- Ag₂CuPSe₄ [#82]: GW (G₀W₀@r2SCAN) calculated direct band gap 1.26 eV, calculated band gap in the presence of spin-orbit coupling 1.21 eV, calculated SOC-corrected minimum direct gap 1.21 eV